First-principles data

formula & case & functional & remark & formation energy of a hydroxyl with two nearby trapped electrons at the most stable site in charge state -1 [eV] \\
\hline
H at an interstitial site in amorphous In-Ga-Mg oxide (In:Ga:Mg = 1:1:1 at. ratio) & realization no. 3 of the 154-atom cell, electron chemical potential at the CBM, atomic reference ½H$_{2}$ & r2SCAN & a learned potential made the glass; not checked against measurements; includes a lasting rearrangement of the glass & -0.04 \\